Simulation summary

| crystal | symmetry | functional | remark | result |
|---|---|---|---|---|
| Be2Al2Si2P5N | P1, No. 1 | DFT (r2SCAN) | - | a-axis lattice constant 6.165 angstrom; b-axis lattice constant 6.166 angstrom; lattice parameter c 6.786 angstrom; calculated density 2.571 g/cm^3; avg. NN distance rNN 2.044 angstrom; min. N–1NN distance 1.862 angstrom |
| ScGe2 (scandium digermanide) | Cmcm, No. 63 | SCAN+rVV10 | - | density of states N(E) averaged over approximately EF ± 0.2 eV 0.386 states/eV per atom |
| CsTiO6Br | P312, No. 149 | DFT (r2SCAN) | - | electron band mass 0.79 m0 |
| Sr2SiO4 (strontium orthosilicate) | I4/mmm, No. 139 | rigid-ion Morse (force field) | - | arithmetic mean of the Voigt and Reuss shear moduli 54.21 GPa; Hill-averaged Young's modulus 143.1 GPa; elastic stiffness coefficient c11 162.1 GPa; elastic stiffness coefficient c12 103.5 GPa; elastic stiffness coefficient c13 116.3 GPa; elastic stiffness coefficient c33 210.8 GPa |
| AgScPbO4 | I-4 | DFT (r2SCAN) | - | electron band mass 0.66 m0 |
| CaCu2GeS4 | I222 | evGW0@r2SCAN | - | calculated min. direct gap 2.277 eV |
| CrMn2Pd | Fm-3m | DFT-PBEsol | doubtful | average volume per atom 13.1 Å³/atom |
| BaYPd2P2 | P-3m1 | revTPSS | - | average volume per atom 21.1 Å³/atom |